DFT results

* SiSbAsO7 (space group P6_3): HSEsol (remark: doubtful: it includes the strain energy of another functional's geometry) energy of mixing ΔE_mix (reference states: SiSb2O7 and SiAs2O7, both in space group P63/m) 16.87 meV/atom